* thermal ALD of Ir on Ir(111) from Ir(EtCp)(CO)2, then NH3, then H2, doses: 10 Pa for 2 s then 100 Pa for 10 s then 100 Pa for 10 s, with 5 s purges: a mean-field microkinetic model on r2SCAN+rVV10//rev-vdW-DF2 (worse than guessing on published processes) (remark: this model missed its lab check; the precursor already loosens a ligand as it lands; the model has no sink for the precursor's carbon, so any that stays limits growth; self-limited growth; may be a numerical spike) net per-cycle Ir growth at 400 °C 17 atoms/nm²
* thermal ALD of IrSi on Si-terminated IrSi(011) (b < a < c setting) using CpIr(CO)2 followed by SiH3N(CH3)2, doses: 10 Pa for 2 s then 100 Pa for 10 s, with 5 s purges: a mean-field microkinetic model on RPBE//rev-vdW-DF2 (worse than guessing on published processes) (remark: this model missed its lab check; growth from the precursor alone may be false; the precursor already loosens a ligand as it lands; the model has no sink for the precursor's carbon, so any that stays limits growth; no growth of IrSi, with solid SiO2 favoured; that may be false, as this functional puts deposition too far uphill; not yet steady) net per-cycle Ir growth at 100 °C 0.00 atoms/nm², net per-cycle Si growth at 100 °C 0.00 atoms/nm²